CrTa2O5N (P1) by r2SCAN+U => m*_DOS (electrons) 1.4 m_0, 300 K effective density of conduction-band states NC 4e+19 per cm³, energy of the next same-spin conduction band above the lowest conduction band 0.11 eV, hole effective mass 8.1 m_0, hole density-of-states effective mass 7.0 m_0, effective density of states for holes at T = 300 K 4.6e+20 per cm³
Tl2PbMnBr6 (R-3) by r2SCAN+U+rVV10 => m*_DOS (electrons) 0.69 m_0, 300 K effective density of conduction-band states NC 1.4e+19 per cm³, energy of the next same-spin conduction band above the lowest conduction band 0.41 eV, hole effective mass 1.7 m_0, hole density-of-states effective mass 1.9 m_0, effective density of states for holes at T = 300 K 6.5e+19 per cm³